DFT results

amorphous InGaZnO4, Ga atom (with a share of the trapped electrons; neighbours O at 1.89, 1.90 and 1.91 Å; nearest metal Zn at 2.56 Å; 1.7 Å from the defect) at an O vacancy (charge 0; the missing O was bonded to 1 In, 1 Ga and 1 Zn; nearest metals Ga at 1.7 Å, Zn at 1.8 Å, In at 2.4 Å, Zn at 3.2 Å and In at 3.4 Å) | HSE06 on r²SCAN geometries (remark: such values missed their lab check; a learned potential made the glass; the sign means little, as η is near 1) | quadrupole coupling C_Q of ⁷¹Ga: 17.9 MHz | field-gradient asymmetry η: 0.91